DFT results

Within r2SCAN+rVV10, BaHgS2 (space group Pmc21) is found to have a bulk modulus B of 42 GPa.
Pt4SeS3 (space group P-4m2) was studied in r²SCAN, where its V/N equals 19.4 Å³ per atom.